Calculated properties

At the r2SCAN ΔSCF level, an O atom (of a hydroxyl; neighbours Ga at 1.92 Å (which has 5 O), Ga at 2.06 Å (5 O); H at 0.979 Å; 0.98 Å from the defect) at interstitial H (charge -1; as a hydroxyl; nearest metals Ga at 2.4 Å, Ga at 2.6 Å, Zn at 2.9 Å, In at 2.9 Å and Zn at 3.0 Å) in non-crystalline InGaZnO4 (remark: a learned potential made the glass; it may ionize in a larger cell; metals trap two of the electrons, and in HSE06 such forms are almost never as stable as charge +1; includes a lasting rearrangement of the glass; without the cell's charged background, about 0.2 eV higher per unit of positive charge) shows a ΔBE(O 1s) relative to the O mean in the defect-free film of 1.82 eV.